Compound & Case & Theory & Remark & Molecular adsorption energy (negative if bound) [eV] \\
\hline
amorphous Al$_2$O$_3$ with 7.2 OH/nm² & trimethylaluminium adsorbed on a full inhibitor layer of (dimethylamino)trimethylsilane (bound by SiMe3(NMe2) + H* → SiC3H9* + C2H7N; 2.7 per nm²), less one molecule per cell,, in-plane cell area 1.11 nm² & rev-vdW-DF2//r2SCAN+rVV10 & not checked against measurements; one patch of a glass that a learned potential made; the slab has a lower form & -1.58 \\